Computed values

hexagonal NaAgSe (P6₃/mmc); N12-SX; theoretical E_gap: 0.58 eV
monoclinic niobium disulphide (C2/m); HISS; theoretical E_gap: 0.00 eV; vs measured: NbS2 (phase not stated): band gap = 0 eV (a metal, no gap)
monoclinic Rb₂ThAu₂Se₄ (C2/m); WC; theoretical E_gap: 0.81 eV
ScGa2AlN4 (P3m1), -3% biaxial strain in the (0001) plane; OFR2; theoretical E_gap: 2.55 eV
rhombohedral In₃Ga₂As₅ (R3m), (0001)-plane biaxial strain: +1.5%; HSE06 hybrid DFT; theoretical E_gap: 0.35 eV
B2NP (Pmn21), -0.75% uniaxial strain along [010]; PBEsol+D3; theoretical E_gap: 0.29 eV
hexagonal zinc(II) selenide, [11̄00] axis strained uniaxially by +2%; HSEsol; theoretical E_gap: 2.24 eV; vs measured: unstrained ZnSe (wurtzite, P63mc): band gap = 2.8 eV
TaNb2TiN4 (P3m1); HSE06 hybrid DFT; theoretical E_gap: 0.00 eV
triclinic Ti₂S₄Br₃Cl (P1), lattice parameters set to Hf₂S₄Br₃Cl values; DD-r²SCANH; theoretical E_gap: 2.35 eV
orthorhombic Hf₃GaN₂ (Immm); DFT (PBEsol); theoretical E_gap: 0.00 eV
tetragonal MgFeGa (I4mm); HSE06 hybrid DFT (remark: not the ground state); theoretical E_gap: 0.00 eV
hexagonal YCo₃B₂ (P6/mmm); PBEsol+SOC; theoretical E_gap: 0.00 eV; vs measured: band gap = 0 eV (a metal, no gap)
CaC2-type barium peroxide, under +2.4% shear between [001] and [110]; GLLB-SC; theoretical E_gap: 5.43 eV
trigonal cadmium(II) bromide (P3m1); HSE06+D3(BJ); theoretical E_gap: 4.09 eV; vs measured: CdBr2 (R-3m): band gap = 4.5 eV
tetragonal CaMgZn₂Al (I4̄m2), (001)-plane biaxial strain: -1.5%; HSE06 hybrid DFT; theoretical E_gap: 0.00 eV
rhombohedral Rb₄SSe (R3̄m); rVV10; theoretical E_gap: 1.49 eV